NpNaK2Cl6 (P2_1/c, #14)
functional: r2SCAN+rVV10
magnetic moment: 0.4 μB per atom

FeLi3N2 (Ibam, #72)
functional: DFT-r2SCAN
magnetic moment: 0.0 μB per atom

AlMnPd2 (P4/mmm, #123)
functional: DFT-r2SCAN
magnetic moment: 0.0 μB per atom

Y6Pd2N (P21/c)
functional: DFT-r2SCAN
magnetic moment: 0.1 μB per atom